DFT (r2SCAN) run on In3Au4Sb in Pmm2 finished: density of states at the Fermi energy including spin-orbit interaction = 0.33 per eV per atom
DFT (r2SCAN) run on Cu5Zn5Ga2 in R-3m finished: real permittivity ε′ at 633 nm = -5.3, imaginary part of the relative permittivity at 633 nm = 22